Sc₂Ir₅AlSi₂ (space group P4/mbm, no. 127) was studied in DFT (r2SCAN), where its interband contribution to ε_2 at 3 eV equals 14 and its interband contribution to ε_2 at 5 eV equals 11.

BaYPd₄In₂ (space group P6̄m2, no. 187) was studied in DFT (r2SCAN), where its interband contribution to ε_2 at 3 eV equals 8.2 and its interband contribution to ε_2 at 5 eV equals 5.6.

Sc₄OsCd₃ (space group P4/mmm, no. 123) was studied in DFT (r2SCAN), where its interband contribution to ε_2 at 3 eV equals 11 and its interband contribution to ε_2 at 5 eV equals 10.

Within DFT (r2SCAN), CaOs₄Si₂ (space group Cmmm, no. 65) is found to have an interband contribution to ε_2 at 0.5 eV of 1.7, an interband contribution to ε_2 at 0.75 eV of 4.3, an interband contribution to ε_2 at 1 eV of 13, an interband contribution to ε_2 at 1.25 eV of 18, an interband contribution to ε_2 at 1.5 eV of 17 and an interband contribution to ε_2 at 2 eV of 23.

Within DFT (r2SCAN), Fe2Co3Al (space group Cmmm) is found to have an interband contribution to ε_2 at 0.5 eV of 19, an interband contribution to ε_2 at 0.75 eV of 14, an interband contribution to ε_2 at 1 eV of 13, an interband contribution to ε_2 at 1.25 eV of 17, an interband contribution to ε_2 at 1.5 eV of 25 and an interband contribution to ε_2 at 2 eV of 22.

MgZrPd₄Zn₂ (space group P4/mmm, no. 123) was studied in DFT (r2SCAN), where its interband contribution to ε_2 at 3 eV equals 13 and its interband contribution to ε_2 at 5 eV equals 6.6.

Within DFT (r2SCAN), Ba₂CaPt₄Ga₃ (space group P4̄m2, no. 115) is found to have an interband contribution to ε_2 at 0.5 eV of 69, an interband contribution to ε_2 at 0.75 eV of 48, an interband contribution to ε_2 at 1 eV of 20, an interband contribution to ε_2 at 1.25 eV of 19, an interband contribution to ε_2 at 1.5 eV of 18 and an interband contribution to ε_2 at 2 eV of 12.

In₃Ga₇Sn₂ (space group P2/m, no. 10) was studied in DFT (r2SCAN), where its interband contribution to ε_2 at 0.5 eV equals 197, its interband contribution to ε_2 at 0.75 eV equals 121, its interband contribution to ε_2 at 1 eV equals 76, its interband contribution to ε_2 at 1.25 eV equals 51, its interband contribution to ε_2 at 1.5 eV equals 36 and its interband contribution to ε_2 at 2 eV equals 23.